1. orthorhombic Fe3B (Pnma), (101) surface: r²SCAN WF 4.28 eV
2. OsIr₂ (Immm), (010)-oriented surface: r2SCAN+rVV10 WF 5.02 eV
3. ScBS3 (Pnma): r²SCAN atomic volume 19.1 Å^3/atom
4. CrTiTaO₆ (Pc): r2SCAN+U (remark: the magnetic order is undecided) magnetic moment per atom 0.33 μB per atom